Simulation summary

intermetallic LaCuGa2Al4 (space group P4/mmm) | r2SCAN | unscreened Drude plasma energy: 3.88 eV | minimum unscreened plasma energy over polarizations: 3.43 eV | position of the lowest plasmon resonance: 14.39 eV | opaque-surface solar absorptance α_sol: 40 % | visible light transmittance of a 10 nm film: 19 % | spectral extent of optical hyperbolicity: 0.00 eV
intermetallic Pt5Cu (space group C2/m) | r2SCAN | unscreened Drude plasma energy: 6.22 eV | minimum unscreened plasma energy over polarizations: 4.69 eV | localized surface plasmon resonance quality factor −ε_1/ε_2 at 633 nm: 1.1 | opaque-surface solar absorptance α_sol: 21 % | visible light transmittance of a 10 nm film: 19 % | spectral extent of optical hyperbolicity: 0.00 eV
intermetallic CaYAg4 (space group Cmmm) | r2SCAN | unscreened Drude plasma energy: 4.69 eV | minimum unscreened plasma energy over polarizations: 4.55 eV | position of the lowest plasmon resonance: 10.45 eV | opaque-surface solar absorptance α_sol: 45 % | visible light transmittance of a 10 nm film: 32 % | spectral extent of optical hyperbolicity: 0.00 eV
CaSc3S4 (space group Cmmm) | r2SCAN | unscreened Drude plasma energy: 4.82 eV | minimum unscreened plasma energy over polarizations: 4.68 eV | position of the lowest plasmon resonance: 2.41 eV | width Δ(ħω) of the transparency band above the plasmon: 0.98 eV | localized surface plasmon resonance quality factor −ε_1/ε_2 at 633 nm: 1.7 | opaque-surface solar absorptance α_sol: 37 %
intermetallic Cu2ZnAl (space group P4/mmm) | r2SCAN | unscreened Drude plasma energy: 8.15 eV | position of the lowest plasmon resonance: 15.61 eV | opaque-surface solar absorptance α_sol: 30 % | visible light transmittance of a 10 nm film: 15 % | spectral extent of optical hyperbolicity: 0.00 eV | interband ε_2 averaged over 800–2500 nm: 8.7
scandium germanide Sc2Ge (space group P4/nmm) | r2SCAN | unscreened Drude plasma energy: 2.17 eV | minimum unscreened plasma energy over polarizations: 1.99 eV | position of the lowest plasmon resonance: 15.22 eV | opaque-surface solar absorptance α_sol: 52 % | visible light transmittance of a 10 nm film: 22 % | spectral extent of optical hyperbolicity: 0.00 eV
intermetallic Sc6Zn5In (space group Immm) | r2SCAN | unscreened Drude plasma energy: 3.39 eV | minimum unscreened plasma energy over polarizations: 3.17 eV | position of the lowest plasmon resonance: 13.60 eV | opaque-surface solar absorptance α_sol: 48 % | visible light transmittance of a 10 nm film: 28 % | spectral extent of optical hyperbolicity: 0.00 eV
Ba2Pd5Ga4 (space group Fmmm) | r2SCAN | unscreened Drude plasma energy: 2.60 eV | minimum unscreened plasma energy over polarizations: 2.29 eV | position of the lowest plasmon resonance: 11.06 eV | localized surface plasmon resonance quality factor −ε_1/ε_2 at 633 nm: 0.59 | opaque-surface solar absorptance α_sol: 40 % | visible light transmittance of a 10 nm film: 43 %
zirconium niobium arsenide ZrNb2As (space group Cmcm) | r2SCAN | unscreened Drude plasma energy: 3.69 eV | minimum unscreened plasma energy over polarizations: 3.53 eV | position of the lowest plasmon resonance: 19.63 eV | opaque-surface solar absorptance α_sol: 45 % | visible light transmittance of a 10 nm film: 20 % | spectral extent of optical hyperbolicity: 0.00 eV
BiSc4PTe2 (space group P2/m) | r2SCAN | unscreened Drude plasma energy: 3.07 eV | minimum unscreened plasma energy over polarizations: 2.48 eV | position of the lowest plasmon resonance: 16.48 eV | opaque-surface solar absorptance α_sol: 61 % | visible light transmittance of a 10 nm film: 43 % | spectral extent of optical hyperbolicity: 0.08 eV
intermetallic ScPd6Ga2 (space group C2/m) | r2SCAN | unscreened Drude plasma energy: 4.85 eV | minimum unscreened plasma energy over polarizations: 4.17 eV | localized surface plasmon resonance quality factor −ε_1/ε_2 at 633 nm: 0.14 | opaque-surface solar absorptance α_sol: 39 % | visible light transmittance of a 10 nm film: 29 % | spectral extent of optical hyperbolicity: 0.00 eV
Tm2Au2In (space group P4/mbm) | r2SCAN | unscreened Drude plasma energy: 4.24 eV | minimum unscreened plasma energy over polarizations: 3.18 eV | localized surface plasmon resonance quality factor −ε_1/ε_2 at 633 nm: 0.59 | opaque-surface solar absorptance α_sol: 36 % | visible light transmittance of a 10 nm film: 36 % | interband ε_2 averaged over 800–2500 nm: 40
intermetallic AgGaSn (space group Cm) | r2SCAN | unscreened Drude plasma energy: 7.30 eV | minimum unscreened plasma energy over polarizations: 6.31 eV | position of the lowest plasmon resonance: 11.85 eV | localized surface plasmon resonance quality factor −ε_1/ε_2 at 633 nm: 1.1 | opaque-surface solar absorptance α_sol: 19 % | visible light transmittance of a 10 nm film: 13 %
intermetallic Ca2Pt2Au (space group Immm) | r2SCAN | unscreened Drude plasma energy: 4.32 eV | minimum unscreened plasma energy over polarizations: 3.60 eV | position of the lowest plasmon resonance: 10.27 eV | localized surface plasmon resonance quality factor −ε_1/ε_2 at 633 nm: 0.28 | opaque-surface solar absorptance α_sol: 48 % | visible light transmittance of a 10 nm film: 42 %
yttrium iridium gallium silicide Y2Ir3GaSi4 (space group P-4m2) | r2SCAN | unscreened Drude plasma energy: 4.48 eV | minimum unscreened plasma energy over polarizations: 2.57 eV | position of the lowest plasmon resonance: 18.44 eV | localized surface plasmon resonance quality factor −ε_1/ε_2 at 633 nm: 0.24 | opaque-surface solar absorptance α_sol: 42 % | visible light transmittance of a 10 nm film: 35 %
intermetallic Y3Mg3Cu2Ag (space group P-62m) | r2SCAN | unscreened Drude plasma energy: 3.76 eV | minimum unscreened plasma energy over polarizations: 3.17 eV | position of the lowest plasmon resonance: 11.73 eV | localized surface plasmon resonance quality factor −ε_1/ε_2 at 633 nm: 0.57 | opaque-surface solar absorptance α_sol: 34 % | visible light transmittance of a 10 nm film: 31 %